anti-CdCl2-type Cs2O in R-3m was studied in r2SCAN, where its theoretical band gap equals 1.29 eV. Measurements on it find a band gap of 2.0 eV (n-type).
Within GW (G₀W₀@PBE), ScGa₂AlO₆ in R3 is found to have a theoretical band gap of 5.51 eV.
Within TPSS, TiAl in P3m1 is found to have a theoretical band gap of 0.00 eV. In the lab, TiAl (phase not stated) shows a band gap of 0 eV (metallic, no gap).
Within r2SCAN, AuCu₃Sn₄ in C2/m is found to have a theoretical band gap of 0.00 eV.